With HSE06 on r2SCAN geometries, we obtain for an O atom (neighbours Ga at 1.85 Å (which has 4 O), Ga at 1.99 Å (5 O), In at 2.23 Å (6 O), In at 2.47 Å (5 O); 3.33 Å from the defect) at an O vacancy (charge +2; the missing O was bonded to 2 Ga and 1 Zn; nearest metals Zn at 2.3 Å, Ga at 2.5 Å, Ga at 2.7 Å, In at 3.3 Å and Ga at 3.8 Å) in amorphous InGaZnO4 of low density (5.24 g/cm³) (remark: such values missed their lab check; a learned potential made the glass; includes a lasting rearrangement of the glass) an oxygen-17 quadrupolar coupling C_Q of -2.96 MHz and an asymmetry parameter η of the electric field gradient tensor of 0.57.

Calculations on an O atom (bonded to 2 In and 1 Ga; 3.73 Å from the defect) at interstitial H (charge -1; as H on metal; nearest metals In at 1.8 Å, In at 2.0 Å, Ga at 2.8 Å, In at 3.1 Å and Zn at 3.2 Å) in amorphous In-Ga-Zn oxide (In:Ga:Zn = 2:2:1) with r2SCAN (remark: such values missed their lab check; a learned potential made the glass; usually not the lowest form at this charge) yield an oxygen-17 quadrupolar coupling C_Q of 4.21 MHz and an asymmetry parameter η of the electric field gradient tensor of 0.07.

Calculations on an O atom (bonded to 3 Ga; 3.96 Å from the defect) at interstitial H (charge -1; as H on metal; nearest metals Ga at 1.6 Å, Ga at 2.1 Å, Ga at 2.8 Å, Ga at 2.8 Å and Ga at 3.5 Å) in Ga2O3 with an amorphous structure with r2SCAN (remark: such values missed their lab check; a learned potential made the glass; usually not the lowest form at this charge) yield an oxygen-17 quadrupolar coupling C_Q of 6.00 MHz and an asymmetry parameter η of the electric field gradient tensor of 0.33.

With LAK on r2SCAN geometries, we obtain for an O atom (bonded to 1 In and 2 Ga; 3.67 Å from the defect) at interstitial H (charge -1; as a hydroxyl; nearest metals Ga at 2.3 Å, Ga at 2.4 Å, Ga at 2.5 Å, In at 2.5 Å and In at 2.8 Å) in amorphous In-Ga-Zn-O (In:Ga:Zn = 2:3:1) (remark: such values missed their lab check; a learned potential made the glass; it may ionize in a larger cell; metals trap two of the electrons, and in HSE06 such forms are almost never as stable as charge +1) an oxygen-17 quadrupolar coupling C_Q of 5.08 MHz.

Calculations on an O atom (bonded to 2 In and 1 Zn at 1.92 to 2.14 Å) in amorphous In-Ga-Zn-O (In:Ga:Zn = 5:1:6) (defect-free, melt-quenched sample 4) with LAK on r2SCAN geometries (remark: such values missed their lab check; a learned potential made the glass) yield an oxygen-17 quadrupolar coupling C_Q of 4.33 MHz.

With LAK on r2SCAN geometries, we obtain for an O atom (bonded to 2 In and 1 Ga at 1.85 to 2.22 Å) in amorphous In-Ga-Zn-O (In:Ga:Zn = 1:1:2) (defect-free, melt-quenched sample 5) (remark: such values missed their lab check; a learned potential made the glass) an oxygen-17 quadrupolar coupling C_Q of 5.27 MHz.

With r2SCAN, we obtain for an O atom (bonded to 3 In and 1 Zn; 3.01 Å from the defect) at an O vacancy holding one H (charge -1; as H on metal; the missing O was bonded to 1 In, 1 Ga and 2 Zn; nearest metals In at 1.4 Å, In at 2.1 Å, In at 2.1 Å, Zn at 3.0 Å and Ga at 3.4 Å) in amorphous In-Ga-Zn-O (In:Ga:Zn = 4:2:3) (remark: such values missed their lab check; a learned potential made the glass; metals trap two of the electrons, and in HSE06 such forms are almost never as stable as charge +1) an oxygen-17 quadrupolar coupling C_Q of 1.97 MHz and an asymmetry parameter η of the electric field gradient tensor of 0.62.

With HSE06 on r2SCAN geometries, we obtain for an O atom (bonded to 1 In and 2 Ga at 1.85 to 2.19 Å) in amorphous In-Ga-Zn-O (In:Ga:Zn = 1:2:1) (defect-free, melt-quenched sample 3) (remark: such values missed their lab check; a learned potential made the glass) an oxygen-17 quadrupolar coupling C_Q of -4.88 MHz.

With r2SCAN, we obtain for an O atom (bonded to 1 In and 3 Zn at 1.97 to 2.16 Å) in amorphous In-Ga-Zn-O (In:Ga:Zn = 2:1:1) (defect-free, melt-quenched sample 5) (remark: such values missed their lab check; a learned potential made the glass) an oxygen-17 quadrupolar coupling C_Q of 3.05 MHz and an asymmetry parameter η of the electric field gradient tensor of 0.51.

Calculations on an O atom (bonded to 4 In; 3.28 Å from the defect) at an O vacancy holding one H (charge -1; as H on metal; the missing O was bonded to 3 In; nearest metals In at 1.8 Å, In at 2.0 Å, In at 2.5 Å, Zn at 2.6 Å and In at 3.6 Å) in amorphous In-Ga-Zn-O (In:Ga:Zn = 3:1:1) with LAK on r2SCAN geometries (remark: such values missed their lab check; a learned potential made the glass; metals trap two of the electrons, and in HSE06 such forms are almost never as stable as charge +1) yield an oxygen-17 quadrupolar coupling C_Q of -1.99 MHz.